At the r2SCAN-D4//ωB97X-D3(BJ) level, the gas-phase dissociative electron attachment e⁻ + GeH3(NEtMe) → GeH2(NEtMe) + H⁻ (remark: not checked against measurements) shows a thermochemical threshold energy at 0 K of 2.49 eV.
According to r2SCAN-D4//ωB97X-D3(BJ), the gas-phase ion-pair formation e⁻ + FeCl2 → FeCl⁺ + Cl⁻ + e⁻ (remark: not checked against measurements) has a thermochemical threshold energy at 0 K of 9.14 eV.
At the PBE0-D3(BJ)//ωB97X-D3(BJ) level, the gas-phase dissociative ionization e⁻ + GaMe(OH)2 → Ga(OH)2⁺ + CH3 + 2 e⁻ (remark: not checked against measurements) shows a thermochemical threshold energy at 0 K of 10.94 eV.
According to r2SCAN-D4//ωB97X-D3(BJ), the gas-phase dissociative ionization e⁻ + CF2Br → CFBr⁺ + F + 2 e⁻ (remark: not checked against measurements) has a thermochemical threshold energy at 0 K of 13.86 eV.
According to ωB97M-V//ωB97X-D3(BJ), the electron-induced heterolytic cleavage TeH(NCO) → Te(NCO)⁺ + H⁻ in the gas phase (remark: not checked against measurements) has a thermochemical threshold energy at 0 K of 10.52 eV.
At the r2SCAN-D4//ωB97X-D3(BJ) level, dissociative electron ionisation of an isolated CF3CO molecule into CF2CO⁺, atomic fluorine and 2 outgoing electrons (parent molecule: trifluoroacetyl radical) (remark: not checked against measurements) shows a thermochemical threshold energy at 0 K of 13.08 eV.
According to r2SCAN-D4//ωB97X-D3(BJ), the gas-phase dissociative ionization e⁻ + As(NMe2)2 → As(NMe2) + NMe2⁺ + 2 e⁻ (remark: not checked against measurements; a ground state's spin is unsure; the ion is taken intact, though it has a lower isomer) has a thermochemical threshold energy at 0 K of 10.78 eV.
According to PBE0-D3(BJ)//ωB97X-D3(BJ), the gas-phase dissociative ionization e⁻ + GeH3(OiPr) → GeH3⁺ + OiPr + 2 e⁻ (remark: not checked against measurements) has a thermochemical threshold energy at 0 K of 11.57 eV.
According to ωB97M-V//ωB97X-D3(BJ), the gas-phase dissociative ionization e⁻ + TaEtCl3 → TaCl3 + C2H5⁺ + 2 e⁻ (remark: not checked against measurements; a ground state's spin is unsure; spin-contaminated) has a thermochemical threshold energy at 0 K of 10.64 eV.
According to PBE0-D3(BJ)//ωB97X-D3(BJ), dissociative electron ionisation of an isolated ZrCl4(PH3) molecule into ZrCl3(PH3)⁺, atomic chlorine and 2 outgoing electrons (remark: not checked against measurements) has a thermochemical threshold energy at 0 K of 11.09 eV.
At the PBE0-D3(BJ)//ωB97X-D3(BJ) level, the gas-phase ion-pair formation e⁻ + ZnEt(CF3) → Zn(CF3)⁻ + C2H5⁺ + e⁻ (remark: not checked against measurements) shows a thermochemical threshold energy at 0 K of 9.28 eV.
According to r2SCAN-D4//ωB97X-D3(BJ), the EI fragmentation GeF2(OH)2 + e⁻ → [OH]⁺ + GeF2(OH) + 2e⁻ (gas phase) (remark: not checked against measurements) has a thermochemical threshold energy at 0 K of 17.22 eV.
According to PBE0-D3(BJ)//ωB97X-D3(BJ), the gas-phase ion-pair formation e⁻ + iPrCpH → iPrCp⁺ (rearranged) + H⁻ + e⁻ (parent molecule: 1-isopropylcyclopentadiene) (remark: not checked against measurements) has a thermochemical threshold energy at 0 K of 9.68 eV.
According to B2GP-PLYP-D3(BJ)//ωB97X-D3(BJ), the gas-phase dissociative ionization e⁻ + InCl(NMe2) → InCl + NMe2⁺ + 2 e⁻ (remark: not checked against measurements; a ground state's spin is unsure; the ion is taken intact, though it has a lower isomer) has a thermochemical threshold energy at 0 K of 9.34 eV.
According to ωB97M-V//ωB97X-D3(BJ), the gas-phase dissociative ionization e⁻ + Rh(acac)(C2H4)2 → Rh(acac)(C2H4)⁺ + C2H4 + 2 e⁻ (acac: acetylacetonato) (remark: not checked against measurements) has a thermochemical threshold energy at 0 K of 8.64 eV.
At the r2SCAN-D4//ωB97X-D3(BJ) level, the EI fragmentation Mo(CO)4(PH3) + e⁻ → [CO]⁺ + Mo(CO)3(PH3) + 2e⁻ (gas phase) (remark: not checked against measurements) shows a thermochemical threshold energy at 0 K of 15.62 eV.